DFT results

With PBEsol on r2SCAN+rVV10 geometries, we obtain for a Pca2_1 Hf₀.₅Zr₀.₅O₂ (110) slab in vacuum (8 cation layers) (polar c axis, layer-by-layer Hf/Zr ordering, 1 adsorbed HCl per face per 37 Å² surface unit cell) (remark: not checked against measurements) a specific surface energy (mean of both faces, relative to the crystal and free HCl at 0 K) of 0.53 J m⁻², an energy above the monoclinic bulk (space group P21/c), with HCl referenced to the free molecule at 0 K of 208.8 meV per cation, a parent-crystal ΔE vs. bulk monoclinic (P21/c) of 55.8 meV per cation and an E_ads per HCl on the clean slab (negative if exothermic) of -2.432 eV.
Calculations on Mo adatom bearing a cyclic C(CHCH₃)CHCHCHCHCH ligand on Mo(111) with rev-vdW-DF2 yield a shortest adsorbate-surface Mo-Mo bond length of 2.58 angstrom, a nearest-neighbour C_ads–Mo_surf distance of 2.26 angstrom, a longest C–C bond in the adsorbed species of 1.52 angstrom and a maximum Mo–C bond distance in the adsorbate of 2.37 angstrom.